First-principles data

Q: What does r²SCAN give for Zr3Mg (P4/mmm, No. 123)?
A: The formation energy is 0.0 eV per atom.

Task: estimate the r2SCAN+rVV10 result for CdPSe2S (C2/m).
Answer: formation energy -0.5 eV per atom

Q: What does r²SCAN give for CaLaYAg (P4mm)?
A: The formation energy is -0.1 eV per atom.

Q: What does r²SCAN give for NaInC2O6 (R-3, No. 148)?
A: The formation energy is -1.7 eV per atom.

Task: estimate the r2SCAN+U+rVV10 result for CoNi2Br6 (C2/m, No. 12).
Answer: formation energy -0.7 eV per atom

Q: What does r2SCAN+rVV10 give for C11H8ClN3O (P-1, No. 2)?
A: The formation energy is -0.1 eV per atom.

Q: What does r2SCAN+U give for CdCeTlBr6 (P-31c, No. 163)?
A: The formation energy is -1.5 eV per atom.

Q: What does r2SCAN+rVV10 give for C10H8Br2CuI2N2 (C2/c, No. 15)?
A: The formation energy is 0.0 eV per atom.

Q: What does r²SCAN give for Mg3In4Sn2 (C2/c)?
A: The formation energy is 0.0 eV per atom.

Task: estimate the r²SCAN result for V4Co2N (Fd-3m).
Answer: formation energy -0.6 eV per atom

Task: estimate the r²SCAN result for GaAuPdMg (F-43m, No. 216).
Answer: formation energy -0.5 eV per atom

Task: estimate the r²SCAN result for AlZr3 (I4/mmm, No. 139).
Answer: formation energy -0.3 eV per atom